First-principles data

unsupported 7-cation-layer ZrO₂ (101) slab cleaved from the centrosymmetric orthorhombic Pbcn phase, indexed on a 5.0 × 5.6 × 5.2 Å cell, bare / r²SCAN on r²SCAN+rVV10 geometries (remark: not checked against measurements) / energy of the crystal that it was cut from relative to the bulk monoclinic (P21/c) phase: 125.9 meV per cation
freestanding (101)-oriented HfO₂ thin film 8 cation layers thick, cut from the ferroelectric orthorhombic Pca2_1 phase, polar axis c, with 1 × (O replaced by NH) on each face per 36 Å² cell / PBEsol on r²SCAN+rVV10 geometries (remark: not checked against measurements) / energy of the crystal that it was cut from relative to the bulk monoclinic (P21/c) phase: 60.0 meV per cation
t-Hf₀.₅Zr₀.₅O₂ (101) slab in vacuum (P42/nmc, 5 cation layers), indexed on a 3.6 × 3.6 × 5.2 Å cell, Hf and Zr in alternate planes, with 4 × (O added as a peroxide) on each face per 45 Å² cell / r²SCAN on r²SCAN+rVV10 geometries (remark: not checked against measurements) / energy of the crystal that it was cut from relative to the bulk monoclinic (P21/c) phase: 114.1 meV per cation